| Compound | System | Method | Remark | Result |
|---|---|---|---|---|
| adsorbate-free Sb-terminated Si(001) surface with 2×1 periodicity | neutral Bi atom on Si's site, slab model with a 2.36 nm² lateral cell | RPBE//r²SCAN+rVV10 | r2SCAN+rVV10 missed its lab check; includes a rearrangement of the surface | segregation energy from the ninth to the second atomic layer, negative if favourable -0.61 eV; segregation energy from the ninth to the third atomic layer (under a dimer row), negative if favourable 0.18 eV; energy of the atom in the fourth layer under a dimer row relative to the ninth layer 0.14 eV |
| adsorbate-free Ge-terminated Si(001) surface with 2×1 periodicity | neutral Sb atom on Si's site, slab model with a 2.36 nm² lateral cell | RPBE//r²SCAN+rVV10 | r2SCAN+rVV10 missed its lab check; may include the trapping of the dopant's carrier; the reference's carrier lies at the surface, so it depends on that one's depth | segregation energy from the ninth to the second atomic layer, negative if favourable -0.74 eV |
| Ge(001) surface with a 2×1 surface unit cell and Cl termination | neutral S atom on Ge's site, slab model with a 1.28 nm² lateral cell | HSE06-D3(BJ)//r²SCAN+rVV10 | r2SCAN+rVV10 missed its lab check | segregation energy from the ninth to the second atomic layer, negative if favourable -0.73 eV; energy of the atom in the fourth layer under a dimer row relative to the ninth layer -0.09 eV; sixth-layer segregation energy, referenced to the ninth layer, negative if favourable -0.02 eV; segregation energy from the ninth atomic layer to the top atomic layer, with that site's Cl released to the gas as ½ Cl2, negative if favourable 0.05 eV |